When the reaction O-H* + Co(iPr-amd)2 → O-Co(iPr-amd)* + HiPr-amd (first ligand exchange; iPr-amd = N,N'-diisopropylacetamidinato) on hydroxylated α-Al₂O₃(0001) with 15.3 bridging OH/nm² (1.37 nm² simulation cell) is calculated with ωB97M-V//r2SCAN+rVV10 (remark: r2SCAN+rVV10 missed its lab check on barriers; the path ends above the lowest product, and the step's own rise may be far lower), the overall barrier height, largest energy difference between any state and a later, higher one, counting desorption is 1.28 eV.
We ran RPBE//r2SCAN+rVV10 on the reaction P(SiH3)3(g) + Cl* → P(SiH3)2* + SiH3Cl(g) (exchange with a surface group; the two bonds swap partners) at a surface Si atom on Cl-passivated Si(001)-2×1 (computational cell spanning 2.36 nm^2) (remark: not checked against measurements; includes a rearrangement after desorption) and found that its largest energy rise from any state to any later state along the reaction coordinate, including product desorption is 2.93 eV.
When the reaction N-H* + Ni(iPr-amd)2 → N-Ni(iPr-amd)* + HiPr-amd (first ligand exchange; iPr-amd = N,N'-diisopropylacetamidinato) on β-Si₃N₄(0001), surface coverage 6.0 NH₂ nm⁻² and 6.0 NH nm⁻² (1.50 nm² simulation cell) is calculated with r2SCAN+rVV10 (remark: this method missed its lab check on barriers; a higher saddle may lie on the way; a spin crossing wasn't calculated; the path ends above the lowest product, and the step's own rise may be far lower), the overall barrier height, largest energy difference between any state and a later, higher one, counting desorption is 1.82 eV.
When the etch step (*O)3Si(OCH3) + HF(g) + NH3(g) → (*O)2SiF(OCH3) + *OH + NH3(g) (HF breaking the Si-O back bond, with NH3 as the proton's relay) on α-cristobalite SiO₂ (101) slab, OCH₃ coverage 4.9 nm⁻² (lateral cell size: 1.63 nm²) is calculated with HSE06-D3(BJ)//r2SCAN+rVV10 (remark: r2SCAN+rVV10 missed its lab check on barriers; a better way to the gas may need less), the overall activation barrier including desorption (largest uphill energy difference from any state to a later one) is 1.55 eV.